{"compound": "ZrPd4Zn5", "space_group": "No. 123", "system": "(110) face, 4.3 Å film", "method": "r2SCAN", "γ_surf [J/m²]": 1.37}
{"compound": "Ta2RuFe3", "space_group": "No. 194", "system": "(10-10) face, 8.2 Å film", "method": "HSE12", "calculated band gap [eV]": 0.00}
{"compound": "CuIn2AsS2", "space_group": "No. 119", "method": "r²SCAN+D4", "calculated highest occupied to lowest unoccupied eigenvalue gap [eV]": 0.000}
{"compound": "Co5IrPd6", "space_group": "No. 8", "system": "far pair", "method": "r2SCAN", "closest separation of the Ir atom pair [angstrom]": 6.412}
{"compound": "BaSi2", "space_group": "No. 12", "system": "(010) face, 6.3 Å film", "method": "MS1", "remark": "doubtful: it includes the strain energy of another functional's geometry", "γ_surf [J/m²]": 0.50}
{"compound": "MgNi2", "space_group": "No. 227", "system": "Co substitutional on Ni (Co(Ni)), 1 in 16", "method": "TM", "remark": "doubtful: it includes the strain energy of another functional's geometry", "substitution energy E_sub [eV]": 0.37}
{"compound": "Ag4In", "space_group": "R-3m", "system": "(10-11) surface, 7.7 Å film", "method": "PBEsol", "mean density of states in a window of roughly ±0.2 eV centred on E_F [states/eV per atom]": 0.335}
{"compound": "MgZn2Se2Te", "space_group": "Cm", "method": "PBE0", "calculated band gap [eV]": 2.85}
{"compound": "Sc2V2O7", "space_group": "C2/m", "system": "S substituting for O (2-fold site), 14.3% S", "method": "PBEsol", "total magnetic moment per cell [μ_B]": 2, "maximum site-projected spin moment [μ_B]": 0.747}
{"compound": "LaYRhCu", "space_group": "No. 216", "method": "OFR2", "remark": "doubtful: it includes the strain energy of another functional's geometry", "heat of formation [eV per atom]": -0.43}
{"compound": "GdCuGa3", "space_group": "No. 107", "system": "(100) face, 8.2 Å film", "method": "mBEEF", "magnetic moment [Bohr magnetons per atom]": 1.45}
{"compound": "Sr2NiCuSb2", "space_group": "No. 187", "system": "Fe substitutional on Ni (Fe(Ni)), 1 in 4", "method": "vdW-DF2", "remark": "doubtful", "mean density of states in a window of roughly ±0.4 eV centred on E_F [states/eV per atom]": 0.445}
{"compound": "Sc6ZnIn", "space_group": "P4/mmm", "system": "neutral B interstitial, 32-atom cell, from the pure elements", "method": "HSE06", "remark": "doubtful: it includes the strain energy of another functional's geometry", "formation energy E_f [eV]": -0.64}
{"compound": "PdAu2In", "space_group": "No. 123", "system": "neutral In vacancy (V(In)), 32-atom cell, from the pure elements", "method": "LDA", "remark": "doubtful: it includes the strain energy of another functional's geometry", "formation energy E_f [eV]": 1.68}
{"compound": "Ga2B5P6Sb", "space_group": "No. 160", "method": "PBEsol", "mean density of states in a window of roughly ±0.4 eV centred on E_F [states/eV per atom]": 0.071}
{"compound": "Zn4SnGeO8", "space_group": "No. 12", "system": "neutral O vacancy (V(O)) (next to 1 Sn and 3 Zn), 28-atom cell", "method": "DD-RSH-CAM", "calculated largest energy gap near the Fermi level [eV]": 3.468, "calculated highest occupied to lowest unoccupied eigenvalue gap [eV]": 3.468}
{"compound": "MnPt2Al", "space_group": "No. 123", "method": "r2SCAN", "remark": "not the ground state", "wavenumber of the lowest-lying optical phonon at the Brillouin zone centre (negative if imaginary) [cm-1]": 74.20}
{"compound": "CaAuBi", "space_group": "No. 36", "system": "Pb substitutional on Au (Pb(Au)), 1 in 8", "method": "PET-OMat-S (machine-learned potential)", "substitution energy E_sub [eV]": 1.55}
{"compound": "InSb", "space_group": "No. 63", "system": "Mn substitutional on In (Mn(In)) (site 1 of 2), 8.33% Mn", "method": "PBEsol+DMFT", "largest persistent d-electron local moment in the paramagnet [μ_B]": 3.717, "maximum instantaneous local moment of a d shell [μ_B]": 3.779}
{"compound": "ScHfP2", "space_group": "No. 141", "system": "(110) face, 7.4 Å film", "method": "r2SCAN", "work function [eV]": 3.96}
{"compound": "Hf2Ga2Al", "space_group": "No. 43", "system": "neutral interstitial N atom (N(i)), 30-atom cell", "method": "HSE12s", "mean density of states in a window of roughly ±0.4 eV centred on E_F [states/eV per atom]": 0.325}
{"compound": "RbCdSbBr3Cl3", "space_group": "No. 1", "method": "PBEsol", "mean high-frequency relative permittivity": 3.486, "isotropically averaged refractive index n(λ → ∞)": 1.867}
{"compound": "AcHO2", "space_group": "No. 4", "system": "(100) face, 8.5 Å film", "method": "PBEsol", "calculated smallest direct gap [eV]": 3.317}
{"compound": "Au6Ag5Ge", "space_group": "No. 71", "system": "(001) face, 18.3 Å film", "method": "r²SCAN+SOC", "mean density of states in a window of roughly ±0.2 eV centred on E_F [states/eV per atom]": 0.295}